Computed values

Crystal	Symmetry	Case	Theory	Result
monoclinic Cd2Hg2Zn4SeS7	Pm	[010]–[001] shear strain: +4.5%	r²SCAN	⟨d_NN⟩ 2.393 Å; shortest Zn–X distance (X in the first shell) 2.314 Å; longest Zn bond length in the first coordination shell 2.491 Å
monoclinic SnPt2O6 (tin platinum oxide)	C2/m	[001]–[010] shear strain: +4.5%	HSE06+D3	⟨d_NN⟩ 2.015 Å; shortest O–X distance (X in the first shell) 2.008 Å; longest O bond length in the first coordination shell 2.099 Å
monoclinic SrSe2 (strontium selenide)	C2/c	using the CaSe2 cell parameters	GGA-PBEsol	⟨d_NN⟩ 2.627 Å; mean distance between the strontium site and the 8 closest atoms 3.022 Å
tetragonal Tl3SeO4F	I4/mcm	+2.4% axial strain along [001] at fixed cross-section	r²SCAN	⟨d_NN⟩ 2.170 Å; shortest O–X distance (X in the first shell) 1.663 Å; longest O bond length in the first coordination shell 1.663 Å
orthorhombic CuCoSnSe4 (copper cobalt tin selenide)	Imma	using the CuCoSnS4 cell parameters	r²SCAN	⟨d_NN⟩ 2.319 Å; mean distance between the selenium site and the 4 closest atoms 2.408 Å
RbFeI3	P63/mmc	spins up-down-up-down	GGA-PBEsol	⟨d_NN⟩ 3.016 Å
hexagonal Sc-Ni compound ScNi5	P6/mmm	[1-100]–[11-20] shear strain: +6.75%	GGA-PBEsol	⟨d_NN⟩ 2.367 Å; shortest Ni–X distance (X in the first shell) 2.270 Å; longest Ni bond length in the first coordination shell 2.407 Å
W4Se5Te3	Cm	+3.6% uniaxial strain along [010], other dimensions held	r²SCAN+D3(BJ)	⟨d_NN⟩ 2.575 Å; shortest Te–X distance (X in the first shell) 2.709 Å; longest Te bond length in the first coordination shell 2.732 Å
tetragonal Fe-Pt-Pd-Ag compound Fe6PtPdAg2	P4mm	using the Fe6PtPdNi2 cell parameters	GGA-PBEsol	⟨d_NN⟩ 2.503 Å; mean distance between the silver site and the 12 closest atoms 2.631 Å
orthorhombic Co-Ni-Cu compound CoNiCu3	Imm2	[001]–[010] shear strain: +1.8%	r²SCAN	⟨d_NN⟩ 2.458 Å; shortest Cu–X distance (X in the first shell) 2.466 Å; longest Cu bond length in the first coordination shell 2.559 Å
trigonal In4Ga2Te3Se3	P3m1	+2.4% biaxial strain in (0001), no Poisson relaxation	HSE06+D3	⟨d_NN⟩ 2.679 Å; shortest In–X distance (X in the first shell) 2.623 Å; longest In bond length in the first coordination shell 2.809 Å
trigonal HfNb3C2P2	P3m1	using the TiNb3C2P2 cell parameters	r²SCAN	⟨d_NN⟩ 2.298 Å; mean distance between the hafnium site and the 3 closest atoms 2.242 Å